Simulation summary

formula; case; functional; remark; Gibbs energy barrier at 25 °C (largest rise from the reactants or any minimum reached first) [kJ/mol]
the aqueous oxidation of the Ga-As bond of Ga(OH)2(H2O)-AsH2 (a cluster model of GaAs) by H2O2; no further explicit waters, etchant at 1 mol/L, an alternative to the lowest path found, multistep oxidation; LC-ωPBE-D3(BJ)/SMD//B3LYP-D4; "this method missed its lab check; the metal has fewer neighbors than in many solids, so may react far more easily than its film; the metal may hold too few waters; ωB97M-V's barriers on metals are below measured ones"; 145.3